Simulation summary

A surface Hf atom (bonded to 4 O and 2 F, and to O of the adsorbate; 3.4 Å below the adsorbate-free surface's top heavy atom) beside reacted MoO2Cl2 (split into ClMoO2 (on Hf and O) and Cl (on Hf)) on F/a-HfO2 at 6.7 F atoms nm⁻² (coverage = 0.84/nm2) was studied in r²SCAN ΔSCF on r²SCAN+rVV10 geometries (remark: its lab check passed, but had no case like this; one small patch, and a learned potential made the glass; the surface is metastable, as it has a lower form; its calibration, in a metal, may not carry over; other products may be lower; less sure for a transition metal in a compound), where its Hf 4f7/2 XPS peak position on a binding-energy scale zeroed at the adsorbate-free surface's vacuum level and calibrated with one measured line equals 22.72 eV.